Computed values

Calculations on the gas-phase protolysis RuH2(PF3)4 + HCl → RuHCl(PF3)4 + H2 with transition-state theory with Eckart tunneling on ωB97M-V//ωB97X-D3(BJ) (ωB97X-V for some structures) (remark: this method missed its lab check on rates) yield a log10 of the fraction of collisions leading to reaction at 100 °C (high-pressure limit) of -28.3, a log10 of the fraction of collisions leading to reaction at 200 °C (high-pressure limit) of -23.1, a log10 of the fraction of collisions leading to reaction at 300 °C (high-pressure limit) of -19.6 and a log10 of the fraction of collisions leading to reaction at 400 °C (high-pressure limit) of -17.2.
With r²SCAN+rVV10, we obtain for the etch step (*N)(*O)2Si(OH) + H2O(g) → (*N)(*O)Si(OH)2 + *OH (H2O breaking the Si-O back bond) on amorphous Si2N2O with NH2, OH and NH surface densities of 1.7, 3.4 and 3.4 nm⁻², respectively (at the Si atom initially coordinated to three O at 1.62, 1.63 and 1.63 Å and one N at 1.71 Å, breaking the 1.63 Å bond, 1.18 nm² supercell) (remark: not checked against measurements; its edge-sharing tetrahedra may be unusually reactive; one patch of a glass that a learned potential made; one site of one small amorphous model; the surface is metastable, as it has a lower form) an energy change on forming the product from the separated reactants of 0.30 eV.
With DFT-HSE06, we obtain for F substituting for C adjacent to vanadium substituting for Si in 4H-SiC (space group P63mc, #186) (4H polytype, charge +1, spin 3/2, on the hexagonal site of C and the quasi-cubic site of Si, about C1 symmetry, nucleus: Si with 4 C at 1.85 to 1.89 Å, 3.16 Å from the atom with the most spin) (remark: this charge is never the stable one; a state with opposed spins is lower; the ground state is unsure) a spin density integrated over the atom's Voronoi cell of 0.012 electrons, a Ns↑ − Ns↓ in the atom's PAW sphere of 0.003 electrons, a PAW-sphere p spin population of the atom of 0.005 electrons and a d-projected spin magnetization within the atom's PAW sphere of 0.001 electrons.
With DFT-HSE06, we obtain for V_Si near the SiO2/Si0.75Ge0.25(110) interface (Si0.75Ge0.25 pseudomorphic to Si) (0.8 Å into Si0.75Ge0.25 from interface 2, local environment 1 O + 3 Si) (remark: one site in one model) a net spin moment of the cell at charge 0 of 0.00 μ_B and a shortest distance between neighboring atoms across the vacancy, O-Si, charge state 0 of 1.63 Å.
With binary-encounter-Bethe (BEB) theory on G0W0 levels//ωB97X-D3(BJ), we obtain for gaseous NHF2 (name: difluoroamine) (remark: not checked against measurements) an electron-impact ionisation rate coefficient for Maxwellian electrons at kT = 2 eV of 1.9e-17 m³/s, an electron-impact ionisation rate coefficient for Maxwellian electrons at kT = 3 eV of 2.6e-16 m³/s, an electron-impact ionisation rate coefficient for Maxwellian electrons at kT = 5 eV of 2.6e-15 m³/s and an electron-impact ionisation rate coefficient for Maxwellian electrons at kT = 10 eV of 1.9e-14 m³/s.
With r²SCAN+rVV10, we obtain for polar Pca2₁ HfO2 containing La on 12.5% of cation sites together with compensating O-site vacancies on 3.12% of O sites (biaxially strained (0%) (111) film, single Hf28La4O62 SQS, coherent polarization reversal, O-crossing path through Pbcm (cation planes traversed)) (remark: not checked against measurements; includes an atom's hop to another site) a polarization switching barrier of 188.3 meV per formula unit, a total energy change on polarization reversal with the dopant configuration frozen of 56.4 meV per formula unit, a Ps = ΔP/2 along the c axis of 73.9 μC cm⁻² and an out-of-plane spontaneous polarization of 42.8 μC cm⁻².
Calculations on an O atom (bonded to 2 In and 1 Ga; 2.49 Å from the defect) at an O vacancy (charge +2; the missing O was bonded to 3 In and 1 Ga; nearest metals Ga at 2.3 Å, In at 2.3 Å, In at 2.4 Å, In at 2.7 Å and Ga at 2.9 Å) in amorphous In-Ga oxide (In:Ga = 1:2) with HSE06 on r²SCAN geometries (remark: such values missed their lab check; a learned potential made the glass) yield a ¹⁷O quadrupole coupling C_Q (eQV_zz/h) of 6.48 MHz.
With r²SCAN+rVV10, we obtain for the etch step *Ga + *SbH2 + HBr(g) → *Ga-Br + SbH3(g) (HBr turning SbH2 into SbH3; once the site has reacted with 2 HBr) on clean (110) facet of GaSb (1.58 nm² surface cell) (remark: not checked against measurements; a higher saddle may lie on the way; the barrier may be largely the molecule's release from another site; the saddle covers only a later part of the step; the saddle covers only part of the step) a transition-state energy relative to the adsorbed products of 0.31 eV.
Calculations on Ge substituting for Al adjacent to Hf substituting for Al in α-Al2O3 (space group R-3c, #167) (charge +1, spin 1/2, about C3 symmetry, nucleus: Al with 6 O at 1.81 to 2.03 Å, 3.77 Å from the atom with the most spin, mean of 3 alike) with DD-PBE0 on HSE06 geometries (remark: this charge is never the stable one; the isotropic part lacks core polarization) yield an isotropic hyperfine parameter a for ²⁷Al of 7.09 MHz and a ²⁷Al anisotropic hyperfine constant b (A∥ = a + 2b) of 0.89 MHz.
Calculations on an O atom (bonded to 2 In and 1 Ga at 1.85 to 2.12 Å) in amorphous InGaZnO_x (In/Ga/Zn molar ratio 3/1/1) (no defects, quench #7) with LAK on r²SCAN geometries (remark: such values missed their lab check; a learned potential made the glass) yield a ¹⁷O quadrupole coupling C_Q (eQV_zz/h) of 3.92 MHz.
Calculations on an O atom (in C5HCuF6O2; bonded to C and Cu; one of 2 alike) of the adsorbed product of the step O-H* + Cu(hfac)2 → O-Cu(hfac)* + Hhfac on α-cristobalite SiO2(101) with 4.9 Q³ silanols/nm² (coverage 0.61 × 10¹⁴ cm⁻²) with PBEsol ΔSCF on r²SCAN+rVV10 geometries (remark: not checked against measurements; the product may have lower forms) yield a shift in O 1s core ionisation energy relative to oxygen attached to 2 H in H2O gas of -1.23 eV.
With PBEsol on HSE06 geometries, we obtain for Ga on Zr's site next to Sc on Zr's site in monoclinic ZrO2 (space group P21/c) (charge -1, spin 1/2, about C1 symmetry, nucleus: O with 3 Zr at 2.05 to 2.20 Å, 2.73 Å from the atom with the most spin) (remark: this charge is never the stable one) an isotropic ¹⁷O HFCC of -7.33 MHz, an anisotropic ¹⁷O hyperfine coupling constant b (A∥ = a + 2b) of -12.1 MHz and a spin density integrated over the atom's Voronoi cell of 0.077 electrons.
Calculations on an O atom (bonded to 4 In at 2.10 to 2.28 Å) in amorphous InGaZnO_x (In/Ga/Zn molar ratio 10/1/1) (no defects, quench #7) with r²SCAN with semicore states (remark: such values missed their lab check; a learned potential made the glass) yield a ¹⁷O quadrupole coupling C_Q (eQV_zz/h) of 1.64 MHz.
With harmonic transition-state theory on RPBE//rev-vdW-DF2, we obtain for the reaction H2O2* → 2 OH* on Ir(111) precovered with 1.9 (EtCp) per nm² (surface cell area 1.61 nm²) (remark: the reactant is unbound in this method, so this means little) a log10 of the forward rate coefficient in s⁻¹ at 200 °C of 12.4, a log10 of the forward rate coefficient in s⁻¹ at 300 °C of 12.5 and a log10 of the forward rate coefficient in s⁻¹ at 400 °C of 12.5.
Calculations on an ordered monolayer of the carboxylic acid C13H26O2 (R-COOH → RCOO* + ½ H2, R = dodecyl) on bare Nb(110) (4.34 molecules per nm², 1 per cell) with r²SCAN+rVV10 on rev-vdW-DF2 geometries (remark: this kind of calculation missed its lab check; such changes were mostly too negative; a carboxylate has bent over, and binds through its carbon too) yield a coating-induced work function change of -1.36 eV.
With G0W0@ωB97X-D3(BJ)//ωB97X-D3(BJ), we obtain for gaseous GaCl2(NEtMe) (name: dichloro(ethylmethylamido)gallium) (remark: not checked against measurements) a binding energy of occupied level 8, counted from the highest, with levels of like energy grouped of 13.4 eV, a binding energy of occupied level 9, counted from the highest, with levels of like energy grouped of 14.3 eV, a binding energy of occupied level 10, counted from the highest, with levels of like energy grouped of 15.2 eV, a binding energy of occupied level 11, counted from the highest, with levels of like energy grouped of 16.1 eV, a binding energy of occupied level 12, counted from the highest, with levels of like energy grouped of 17.0 eV and a binding energy of occupied level 13, counted from the highest, with levels of like energy grouped of 19.8 eV.
With rev-vdW-DF2, we obtain for an antiparallel bilayer of CdI2-type ZnBr2 on ZrS2 in AbC BaC stacking (sites lettered from the bottom, anions in capitals, strained to a common lattice) (remark: not checked against measurements; sensitive to the choice of valence shells) a ΔE vs. AbC AcB stacking of 11.16 meV per unit cell and an interlayer distance between facing atomic planes of 3.160 Å.
Calculations on an O atom (bonded to 1 In, 1 Ga and 1 Zn; 3.07 Å from the defect) at an O vacancy with one H 2.2 Å away (charge -1; as H on metal; the missing O was bonded to 1 Ga and 2 Zn; the metals nearest to the vacant site are Zn at 1.6 Å, Ga at 1.7 Å, Zn at 1.7 Å, Zn at 2.7 Å and Zn at 3.3 Å) in amorphous form of InGaZnO4 with LAK on r²SCAN geometries (remark: such values missed their lab check; a learned potential made the glass; it may ionize in a larger cell; metals trap two of the electrons, and in HSE06 such forms are almost never as stable as charge +1) yield a ¹⁷O quadrupole coupling C_Q (eQV_zz/h) of 4.83 MHz.
With harmonic transition-state theory on rev-vdW-DF2, we obtain for AlH(CH3)2* → AlH(CH3)* + CH3* on I-precovered (5.2 nm⁻²) Al/Sc-terminated Al3Sc(111) (surface cell area 1.16 nm²) (remark: this method missed its lab check on clean surfaces' barriers; only an estimate, as no saddle converged) a log10 of the site-normalized backward rate constant in s⁻¹ at unit coverages, 300 °C of 4.5 and a log10 of the reactive sticking coefficient at 300 °C, neglecting site blocking by the layer of -3.9.
Calculations on an H on metal at an O vacancy holding one H (charge -1; with two electrons trapped on metals) in Ga-Zn-O in the amorphous phase (Ga:Zn at. ratio 2:1) with HSE06 on r²SCAN geometries (remark: such values missed their lab check, which had only other elements; a learned potential made the glass; some sites may ionize in a larger cell; some sites include a lasting rearrangement of the glass) yield a ²H quadrupole coupling constant magnitude C_Q averaged over the 11 sites where the ²H bonds to 1 Ga and 1 Zn of 0.076 MHz.
With r²SCAN+rVV10, we obtain for Ag substituting for Al at the coincidence interface of Al-terminated θ-CuAl2(001) with two sheets of graphene (substituting on the most compressed Al site, one solute atom per 1.08 nm², matched at 3:20 surface cells, rotated by 15°, graphene strained by 3.5% and -0.4%) (remark: not checked against measurements; an idealized interface, with no sites tried inside the graphene) a segregation energy relative to a substitutional site in bulk CuAl2 (negative = favorable segregation) of 0.02 eV.
Calculations on the reaction Ti(CH3)2Cp2(g) + 2 SiH3CH3(g) → TiSi2(s) + 14/3 CH3CCH(g) + 14/3 H2(g) with CCSD(T) with measured sublimation enthalpies and rev-vdW-DF2's formation energy of the solid yield a reaction enthalpy at 298 K of 7.53 eV.
With RPBE//r²SCAN+rVV10, we obtain for the reaction Sc(NH2)* + 2 F* → Sc vacancy + ScF2(NH2)(g) at a top Sc atom (originally bonded to 5 F) on fivefold site of ScF3(100) (1.62 nm² surface cell) (remark: not checked against measurements; includes a rearrangement of the surface; the vacancy's form may be peculiar to r2SCAN+rVV10) an energy to desorb the etch product of 4.68 eV.
Calculations on N substituting for P adjacent to O substituting for P in zincblende InP (charge +1, Cs symmetry, local vibrational mode: the 5th highest of 6, shared by the defect's N and O) with DFT-r2SCAN (remark: the structure may be metastable in r2SCAN) yield a harmonic wavenumber ν̃ of 389 cm⁻¹, a harmonic LVM frequency (defect nitrogen as ¹⁵N instead of ¹⁴N) of 381 cm⁻¹ and a harmonic frequency ω with the defect oxygen atom labeled as ¹⁸O instead of ¹⁶O of 371 cm⁻¹.
Calculations on Ir substituting for Ge in rutile GeO2 (space group P42/mnm, #136) with DFT-r2SCAN yield a nearest-neighbour Ir–O distance, charge state -1 of 2.00 Å and a displacement of Ir from the lattice site in charge state -1 of 0.00 Å.
Calculations on chromium impurity on a silicon site at a pure-edge Lomer dislocation in Si (space group Fd-3m, #227) (Burgers vector 1/2⟨110⟩, line along ⟨110⟩, glide plane (001), core structure: 5/7 ring, one defect per 15.4 Å of line) with DFT-r2SCAN (remark: this method missed its lab check; may be much too strong, as the cell's other dislocations add to the shear; the crystal between the cell's cores is strongly sheared) yield a segregation energy to the dislocation with EF at VBM + 0.21 eV, sign chosen so that positive means attraction of 0.80 eV and a segregation energy to the dislocation with EF at VBM + 0.54 eV, sign chosen so that positive means attraction of 1.13 eV.
With PBEsol ΔSCF on r²SCAN geometries, we obtain for Br on O's site in β-Ga2O3 (space group C2/m) (charge +1, on the O site with 3 Ga at 1.84 to 1.94 Å, atom: Ga with 3 O at 1.80 to 1.82 Å and 1 Br at 2.40 Å, 2.4 Å from the defect) (remark: such values missed their lab check, which had only other elements) a Ga 2p XPS chemical shift vs. the equivalent site in the defect-free crystal of 0.87 eV and a Ga 2p core-level binding energy shift relative to the average over Ga sites in the perfect crystal of 0.94 eV.
With HSE06+D3(BJ), we obtain for the O interstitial near the amorphous HfO2/monolayer MoS2 interface (0.0 Å into the monolayer MoS2 from interface 2, bonded to 1 Hf + 1 S at charge 0, bonded to 1 Hf + 1 S at charge -2) (remark: one site in one model) a net spin moment of the cell at charge -2 of 0.00 μ_B, a distance from the O atom to its nearest bonded neighbor, S, in the -2 charge state of 1.637 Å and a Q(O) from IAO analysis, charge state -2 of -0.80 e.
With DFT-r2SCAN, we obtain for N substituting for O adjacent to Zr substituting for La in hexagonal La2O3 (space group P-3m1, #164) (q = 0, 4-fold coordinated O site, C3v symmetry) a N-Zr bond distance at the defect site of 1.970 Å and a total spin magnetic moment of 0 μ_B.
Calculations on an In atom (bonded to 6 O; 2.81 Å from the defect) at interstitial H (charge +1; as a hydroxyl; nearest metals Ga at 2.4 Å, Zn at 2.5 Å, In at 2.6 Å, In at 2.8 Å and Zn at 3.4 Å) in amorphous InGaZnO_x (In/Ga/Zn molar ratio 1/4/1) with DFT-r2SCAN (remark: not checked against measurements; a learned potential made the glass; without the cell's charged background, about 0.2 eV higher per unit of positive charge; with the core hole its sign may differ) yield an initial-state contribution to the In 1s binding energy shift from the average over In atoms in the defect-free film of 0.35 eV and a defect-induced initial-state shift in the In 1s binding energy of the same atom of 0.42 eV.
With r²SCAN+rVV10, we obtain for Se-doped monoclinic ZrO2 (P21/c) with Se on 1.56% of anion sites (Zr32O63Se supercell, cell shape and volume relaxed to zero stress) a mean bond length at Se sites of 2.586 Å.
Calculations on an In atom (bonded to 6 O; 3.93 Å from the defect) at an O vacancy (charge 0; the missing O was bonded to 2 In and 1 Zn; nearest metals In at 2.0 Å, Zn at 2.3 Å, In at 2.6 Å, Zn at 2.6 Å and In at 3.0 Å) in amorphous InGaZnO_x (In/Ga/Zn molar ratio 2/1/3) with HSE06 on r²SCAN geometries (remark: such values missed their lab check, which had only other elements; a learned potential made the glass; it may ionize in a larger cell) yield an indium-115 quadrupolar coupling C_Q of 228 MHz.